Simulation summary

Q: What does r2SCAN+rVV10 give for a surface Ru atom (bonded to 9 Ru, and to Al and C of the adsorbate; 0.1 Å above the adsorbate-free surface's top heavy atom; one of 2 alike) beside intact adsorbed AlMe2Cl on clean Ru(0001) surface (coverage 0.99 per nm²) (remark: at best metastable, as a reacted form is lower)?
A: The shortest bond length Ru-Ru is 2.62 Å, the longest bond length Ru-Ru is 2.85 Å, the bond length Ru-Al (to the adsorbate) is 2.51 Å and the bond length Ru-C (to the adsorbate) is 2.53 Å.